Simulation summary

We ran BEEF-vdW on rev-vdW-DF2 geometries on an ordered monolayer of the alcohol C8H18O (R-OH → RO* + H*, R = octyl, H* on a surface anion) on bare tetragonal SrTiO3(001), SrO-ended (4.95 molecules per nm², 3 per cell) (remark: not checked against measurements) and found that its reaction energy per molecule relative to the uncoated surface and gas-phase molecules (negative = favorable) is -1.50 eV.
When an ordered monolayer of the amine C8H19N (R-NH2 → RNH2*, R = octyl) on unfunctionalized RuAl(110) (3.19 molecules per nm², 2 per cell) is calculated with BEEF-vdW on rev-vdW-DF2 geometries (remark: not checked against measurements; r2SCAN+rVV10's magnetism here may be an artefact), the reaction energy per molecule relative to the uncoated surface and gas-phase molecules (negative = favorable) is -1.20 eV and the work function of the surface without the monolayer is 4.91 eV.